Fd3̄m MgRh₂O₄ (110) deposited on P6̄2m SrAs (101̄0) by r2SCAN+rVV10 -> work of separation W_sep 3.15 J/m2, minimum atom–atom distance between film and substrate 2.30 Å, dipole-induced potential shift at the interface 1.52 eV
a-SiO₂ with a Bi₃Ru overlayer by r2SCAN (remark: a learned potential made the glass) -> effective metal work function 4.09 eV, vacuum work function of the electrode cleaved from the insulator 4.04 eV, rigid work of separation 0.051 J/m2